| Formula | System | Functional | Remark | Result |
|---|---|---|---|---|
| gaseous AsH2(NHtBu) | name: (tert-butylamino)arsine | ωB97M-V//ωB97X-D3(BJ) | not checked against measurements; the ion is at best metastable | AIE 7.91 eV |
| gaseous SnCl2(OEt) | name: dichloro(ethoxo)tin | PBE0-D3(BJ)//ωB97X-D3(BJ) | not checked against measurements; the ion is at best metastable | AIE 8.21 eV |
| gaseous GaMe2(CH2SiMe3) | name: dimethyl(trimethylsilylmethyl)gallium | ωB97M-V//ωB97X-D3(BJ) | not checked against measurements | AIE 8.14 eV |
| gaseous IrF3(OH) | name: trifluoro(hydroxo)iridium | r²SCAN-D4//ωB97X-D3(BJ) | not checked against measurements; a ground state's spin is unsure | AIE 11.19 eV |
| gaseous WCl4(OMe2) | name: tetrachloro(dimethyl ether)tungsten | ωB97M-V//ωB97X-D3(BJ) | not checked against measurements | AIE 7.60 eV |
| gaseous CHFCl | name: chlorofluoromethyl radical | CCSD(T)//ωB97X-D3(BJ) | - | AIE 8.41 eV; electron affinity E(optimized neutral) − E(optimized anion) 1.15 eV |
| gaseous Zn(NiPr2) | name: (diisopropylamido)zinc | B2GP-PLYP-D3(BJ)//ωB97X-D3(BJ) | not checked against measurements; a ground state's spin is unsure; the ion is at best metastable | AIE 6.95 eV |
| gaseous GeH(GeH3) | name: (germyl)hydridogermanium | ωB97M-V//ωB97X-D3(BJ) | not checked against measurements | AIE 8.15 eV; VEA 1.41 eV; electron affinity E(optimized neutral) − E(optimized anion) 1.55 eV; VDE of the anion 1.61 eV |
| gaseous CoF(OH) | name: fluoro(hydroxo)cobalt | CCSD(T)//ωB97X-D3(BJ) | not checked against measurements | AIE 10.04 eV |
| gaseous WF5(NHMe) | name: pentafluoro(methylamido)tungsten | r²SCAN-D4//ωB97X-D3(BJ) | not checked against measurements; the ion is at best metastable | AIE 9.38 eV |
| gaseous TiHCl2 | name: dichlorohydridotitanium | ωB97M-V//ωB97X-D3(BJ) | not checked against measurements; a ground state's spin is unsure | AIE 8.83 eV |
| gaseous GeCl3(NEt2) | name: trichloro(diethylamino)germane | r²SCAN-D4//ωB97X-D3(BJ) | not checked against measurements; the ion is at best metastable | AIE 7.98 eV |